Formula; Symmetry; System; Theory; Result
VSSe; -; ultrathin sheet; PW91; magnetization M 0.19 μB per atom
FeCo2Pd; Pmmm; -; EAM (force field); cell volume per atom 12.3 A^3/atom
Zr5C2N3; R-3m; -2.25% biaxial strain in the (0001) plane; revPBE; computed VBM–CBM gap 0.00 eV
ordered SrHf0.5Ti0.5O3; P4/mmm; -; PET-MAD-S 1.6 (machine-learned potential); cell volume per atom 12.9 A^3/atom